Computed values

Q: What does ωB97X-D3(BJ) give for the transition state for the gas-phase ligand-exchange reaction SiH3I + AlH3 → SiH4 + AlH2I (on the singlet surface)?
A: The magnitude of the imaginary vibrational frequency is 251 cm⁻¹, the length of the additional Si-Al bond between the two reactants is 2.98 Å, the Mayer bond order of the extra silicon–aluminum bond connecting the two reactant fragments is 0.20 and the Hirshfeld charge of the first reactant fragment is 0.07 e.

Q: What does ωB97X-D3(BJ) give for the transition state for the gas-phase ligand-exchange reaction ReF6 + TiCl4 → ReClF5 + TiCl3F (multiplicity 2, step 2 of 2)?
A: The magnitude of the imaginary vibrational frequency is 48 cm⁻¹, the Hirshfeld charge of the first reactant fragment is -0.10 e and the total spin population on the atoms of the first reactant is 0.98.

Q: What does ωB97X-D3(BJ) give for the transition state of the gas-phase protolysis Ni(Me-amd)2 + HI → Ni(Me-amd)I + HMe-amd (singlet path, step 2 of 2; HMe-amd: N,N'-dimethylacetamidine, Me-amd: N,N'-dimethylacetamidinate) (remark: spin-contaminated)?
A: The magnitude of the imaginary vibrational frequency is 47 cm⁻¹, the Hirshfeld charge of the first reactant fragment is 0.35 e and the magnitude of the fragment spin population of reactant 1 is 0.04.

Q: What does ωB97X-D3(BJ) give for the transition state of the gas-phase ligand exchange Pt(CH3)2(CO)2 + SiCl(CH3)3 → Pt(CH3)Cl(CO)2 + Si(CH3)4 (singlet path)?
A: The magnitude of the imaginary vibrational frequency is 225 cm⁻¹, the length of the additional H-Si bond between the two reactants is 1.95 Å, the Mayer bond order of the extra hydrogen–silicon bond connecting the two reactant fragments is 0.15 and the Hirshfeld charge of the first reactant fragment is 0.25 e.

Task: estimate the ωB97X-D3(BJ) result for the transition state for the gas-phase ligand-exchange reaction NbBr5 + SiCl4 → NbBr4Cl + SiBrCl3 (on the singlet surface).
Answer: magnitude of the imaginary vibrational frequency 69 cm⁻¹ and Hirshfeld charge of the first reactant fragment 0.11 e

Q: What does ωB97X-D3(BJ) give for the transition state of the gas-phase ligand exchange Rh(CH2CHCH2)3 + TiCl4 → Rh(CH2CHCH2)2Cl + Ti(CH2CHCH2)Cl3 (singlet path, step 1 of 2)?
A: The magnitude of the imaginary vibrational frequency is 120 cm⁻¹ and the Hirshfeld charge of the first reactant fragment is 0.43 e.

Task: estimate the ωB97X-D3(BJ) result for the transition state of the gas-phase oxidative addition Ru(PhEt) + PH3 → RuH(PhEt)(PH2) (singlet path; PhEt: ethylbenzene).
Answer: magnitude of the imaginary vibrational frequency 163 cm⁻¹ and Hirshfeld charge of the first reactant fragment 0.03 e

Task: estimate the ωB97X-D3(BJ) result for the transition state of the gas-phase ligand exchange Pt(MeCp)(CH3)3 + Al(C2H5)3 → Pt(C2H5)(MeCp)(CH3)2 + Al(C2H5)2(CH3) (S = 0 pathway, step 2 of 2).
Answer: magnitude of the imaginary vibrational frequency 150 cm⁻¹, length of the additional Pt-Al bond between the two reactants 2.76 Å, Mayer bond order of the extra platinum–aluminum bond connecting the two reactant fragments 0.17 and Hirshfeld charge of the first reactant fragment 0.13 e

Task: estimate the ωB97X-D3(BJ) result for the transition state of the gas-phase abstraction Ni(Me-amd)2 + CH3 → Ni(CH3NC(CH2)NCH3)(Me-amd) + CH4 (doublet path; Me-amd: N,N'-dimethylacetamidinate).
Answer: magnitude of the imaginary vibrational frequency 1741 cm⁻¹, Hirshfeld charge of the first reactant fragment -0.02 e and total spin population on the atoms of the first reactant 0.47

Task: estimate the ωB97X-D3(BJ) result for the saddle point for the gas-phase Hf(CH3O)I3 + CH3OH → Hf(CH3O)2I2 + HI protonolysis reaction (on the singlet surface).
Answer: magnitude of the imaginary vibrational frequency 317 cm⁻¹ and Hirshfeld charge of the first reactant fragment 0.04 e

Task: estimate the ωB97X-D3(BJ) result for the saddle point for the gas-phase Ta(CH3O)4(OH) + H2O → Ta(CH3O)3(OH)2 + CH3OH protonolysis reaction (on the singlet surface).
Answer: magnitude of the imaginary vibrational frequency 851 cm⁻¹ and Hirshfeld charge of the first reactant fragment 0.00 e

Task: estimate the ωB97X-V result for the transition state of the gas-phase ligand exchange MoO(CH3)2Cl2 + Al(CH3)3 → MoO(CH3)3Cl + Al(CH3)2Cl (singlet path).
Answer: magnitude of the imaginary vibrational frequency 77 cm⁻¹ and Hirshfeld charge of the first reactant fragment 0.19 e

Task: estimate the ωB97X-D3(BJ) result for the transition state of the gas-phase ligand exchange Rh(CH2CHCH2)3 + Al(N(CH3)2)3 → Rh(CH2CHCH2)2(N(CH3)2) + Al(CH2CHCH2)(N(CH3)2)2 (S = 0 pathway, step 1 of 2).
Answer: magnitude of the imaginary vibrational frequency 61 cm⁻¹ and Hirshfeld charge of the first reactant fragment 0.11 e

Q: What does ωB97X-D3(BJ) give for the saddle point for the gas-phase RhF6 + H2O2 → Rh(OOH)F5 + HF protonolysis reaction (doublet reaction channel)?
A: The magnitude of the imaginary vibrational frequency is 83 cm⁻¹, the Hirshfeld charge of the first reactant fragment is -0.39 e and the total spin population on the atoms of the first reactant is -0.01.

Task: estimate the ωB97X-D3(BJ) result for the gas-phase PtCl2(CO) + Cl2 → PtCl4(CO) oxidative addition transition state (on the singlet surface) (remark: spin-contaminated).
Answer: magnitude of the imaginary vibrational frequency 424 cm⁻¹, Hirshfeld charge of the first reactant fragment -0.08 e and magnitude of the fragment spin population of reactant 1 0.36

Q: What does ωB97X-D3(BJ) give for the transition state for the gas-phase ligand-exchange reaction SiHCl3 + SiF4 → SiCl3F + SiHF3 (on the singlet surface)?
A: The magnitude of the imaginary vibrational frequency is 134 cm⁻¹, the silicon–silicon distance for the additional bond joining the two reactants is 2.75 Å, the Mayer BO of the additional intermolecular Si-Si bond between the reactants is 0.23 and the Hirshfeld charge of the first reactant fragment is 0.08 e.

Q: What does ωB97X-D3(BJ) give for the saddle point of the gas-phase TiBr4 + CH3C(O)OH → Ti(CH3C(O)O)Br3 + HBr protolysis step (on the singlet surface)?
A: The magnitude of the imaginary vibrational frequency is 30 cm⁻¹ and the Hirshfeld charge of the first reactant fragment is 0.00 e.

Q: What does ωB97X-D3(BJ) give for the transition state of the gas-phase oxygen transfer Ir(Me-amd)(CO) + N2O → IrO(Me-amd)(CO) + N2 (triplet path; Me-amd: N,N'-dimethylacetamidinate)?
A: The magnitude of the imaginary vibrational frequency is 212 cm⁻¹, the length of the additional Ir-N bond between the two reactants is 2.34 Å, the Mayer bond order of the extra iridium–nitrogen bond connecting the two reactant fragments is 0.37, the Hirshfeld charge of the first reactant fragment is 0.34 e and the total spin population on the atoms of the first reactant is 1.02.

Q: What does ωB97X-D3(BJ) give for the transition state of the gas-phase protolysis Al(N(CH3)2)3 + PH3 → Al(N(CH3)2)2(PH2) + HN(CH3)2 (singlet path)?
A: The magnitude of the imaginary vibrational frequency is 1274 cm⁻¹, the length of the additional Al-H bond between the two reactants is 1.93 Å, the Mayer bond order of the extra aluminum–hydrogen bond connecting the two reactant fragments is 0.15 and the Hirshfeld charge of the first reactant fragment is 0.04 e.

Q: What does ωB97X-D3(BJ) give for the transition state of the gas-phase reaction MoH2Cp2 + Si(OH)(CH3)(OSiH3)2 → MoH(OSi(CH3)(OSiH3)2)Cp2 + H2 (singlet path; second reactant: a molecular model of a silanol beside a methyl; surface modeled: a low-k organosilicate)?
A: The magnitude of the imaginary vibrational frequency is 622 cm⁻¹, the length of the additional Mo-H bond between the two reactants is 2.36 Å, the Mayer bond order of the extra molybdenum–hydrogen bond connecting the two reactant fragments is 0.19 and the Hirshfeld charge of the first reactant fragment is 0.59 e.

Task: estimate the ωB97X-D3(BJ) result for the transition state for the gas-phase ligand-exchange reaction AlH(CH3)2 + SiH4 → AlH2(CH3) + SiH3CH3 (on the singlet surface).
Answer: magnitude of the imaginary vibrational frequency 371 cm⁻¹, length of the additional Al-Si bond between the two reactants 2.61 Å, Mayer bond order of the extra aluminum–silicon bond connecting the two reactant fragments 0.33 and Hirshfeld charge of the first reactant fragment 0.03 e

Q: What does ωB97X-D3(BJ) give for the TS of the silylation ReCl5(g) + SiH4(g) → Re(SiH3)Cl4(g) + HCl(g) (along the triplet reaction path)?
A: The magnitude of the imaginary vibrational frequency is 744 cm⁻¹, the length of the additional Re-H bond between the two reactants is 1.85 Å, the Mayer bond order of the extra rhenium–hydrogen bond connecting the two reactant fragments is 0.25, the length of the additional Cl-Si bond between the two reactants is 2.89 Å, the Mayer bond order of the extra chlorine–silicon bond connecting the two reactant fragments is 0.12 and the Hirshfeld charge of the first reactant fragment is -0.12 e.

Q: What does ωB97X-D3(BJ) give for the transition state of the gas-phase ligand exchange Ga(CH3)3 + Si(CH3)3(N(CH3)2) → Ga(N(CH3)2)(CH3)2 + Si(CH3)4 (on the singlet surface)?
A: The magnitude of the imaginary vibrational frequency is 222 cm⁻¹, the length of the additional Ga-Si bond between the two reactants is 2.82 Å, the Mayer bond order of the extra gallium–silicon bond connecting the two reactant fragments is 0.13 and the Hirshfeld charge of the first reactant fragment is 0.02 e.

Task: estimate the ωB97X-D3(BJ) result for the transition state of the gas-phase ligand exchange Ru(Me-amd)2(CO)2 + BCl3 → Ru(Me-amd)Cl(CO)2 + BCl2N(C(CH3)(NCH3))(CH3) (singlet path, step 2 of 2; Me-amd: N,N'-dimethylacetamidinate).
Answer: magnitude of the imaginary vibrational frequency 131 cm⁻¹ and Hirshfeld charge of the first reactant fragment 0.33 e